MACE-MPA-0 (machine-learned potential) run on tetragonal CuPdPtHf in I-4m2, #119 (remark: without LO-TO splitting) finished: highest zone-center phonon = 166 cm⁻¹
DFT (PBEsol) run on rhombohedral TiBa3S4O in R3m, #160 finished: elastic constant C33 = 42.92 GPa, elastic constant C44 = 6.96 GPa, Poisson's ratio (Hill average) = 0.421, longitudinal speed of sound in a polycrystal = 3.521 km/s, transverse speed of sound in a polycrystal = 1.297 km/s, elastic Debye temperature = 143.8 K
PET-OMAD-S (machine-learned potential) run on Ag10InSn in C2/m finished: transverse speed of sound in a polycrystal = 1.661 km/s, elastic Debye temperature = 214.8 K
DFT (r2SCAN) run on trigonal Zn6SeTe5 in P3m1, #156 (remark: without LO-TO splitting) finished: highest zone-center phonon = 222 cm⁻¹
DFT (r2SCAN) run on BaIrRhO6 in P312, -1% uniaxial strain along [0001] finished: volume = 14.8 Å³ per atom
PET-OMAD-S (machine-learned potential) run on HfZr2GeO8 in C2/m finished: bulk modulus = 206 GPa
r2SCAN+rVV10 run on trigonal InGeO3 in P-31m, #162 finished: electron effective mass = 0.26 electron masses
hybrid DFT (HSE06) run on MnAu2 in Immm, on the lattice of MnPt2 (remark: without LO-TO splitting) finished: highest zone-center phonon = 228 cm⁻¹
PBEsol+D3(BJ) run on monoclinic ordered GaTe0.25Se0.25S0.5 in Cm, #8 finished: formation energy = -0.58 eV per atom
PET-OMat-S (machine-learned potential) run on Na6H4IBr in C2/m (remark: without LO-TO splitting) finished: highest zone-center phonon = 742 cm⁻¹
EAM (force field) run on tetragonal Co4MoTi5 in P4/mmm, #123, ε_biax = +1.5% in the (110) plane finished: lowest optical phonon at the zone centre (negative if imaginary) = 69.26 cm⁻¹
DFT (PBEsol) run on orthorhombic CuLa2Si in Pmmm, #47 (remark: without LO-TO splitting) finished: highest zone-center phonon = 235 cm⁻¹
PET-OMAD-S (machine-learned potential) run on rhombohedral ordered LiCl0.5Br0.5 in R-3m, #166 finished: volume = 18.0 Å³ per atom
hybrid DFT (HSE06) run on Sc8Zr2ZnIn in I4/mmm finished: density of states within about 0.4 eV of the Fermi level = 0.996 states/eV per atom
DFT (LDA) run on trigonal Sn3Se4Te2 in P-3m1, #164 finished: density of states within about 0.2 eV of the Fermi level = 0.299 states/eV per atom
r2SCAN+D3(BJ) run on tetragonal lanthanum orthoantimonate in I41/a, #88 (remark: without LO-TO splitting) finished: highest zone-center phonon = 743 cm⁻¹
DFT (r2SCAN) run on hexagonal Zn3Au2Sc3 in P-62m, #189 finished: volume = 18.8 Å³ per atom
PET-OMAD-S (machine-learned potential) run on tetragonal InCu2Ca in P4/mmm, #123 finished: elastic constant C44 = 24.11 GPa, Poisson's ratio (Hill average) = 0.325, longitudinal speed of sound in a polycrystal = 3.812 km/s, transverse speed of sound in a polycrystal = 1.942 km/s, elastic Debye temperature = 244.8 K
DFT (r2SCAN) run on MoAlB4 in P6/mmm (remark: without LO-TO splitting) finished: highest zone-center phonon = 910 cm⁻¹
PET-MAD-S 1.6 (machine-learned potential) run on monoclinic SnHgAg2S3Se in Cm, #8, -2% uniaxial strain parallel to [010] finished: lowest optical phonon at the zone centre (negative if imaginary) = 22.23 cm⁻¹
HISS run on trigonal WTiSi2C4 in P3m1, #156 finished: density of states within about 0.2 eV of the Fermi level = 0.275 states/eV per atom
MACE-MPA-0+D3(BJ) (machine-learned potential) run on rhombohedral ordered Mg0.2Cd0.2Zn0.6Te in R3m, #160 finished: shear modulus (Hill average) = 15.43 GPa, Young's modulus (Hill average) = 41.75 GPa, elastic constant C11 = 73.02 GPa, elastic constant C12 = 35.91 GPa, elastic constant C13 = 31.68 GPa, elastic constant C33 = 82.33 GPa
DFT (PBEsol) run on BaCdGa2Al in I-4m2 finished: lowest optical phonon at the zone centre (negative if imaginary) = 69.27 cm⁻¹
optB88-vdW run on monoclinic AuPSe2 in Pm, #6 finished: volume = 25.7 Å³ per atom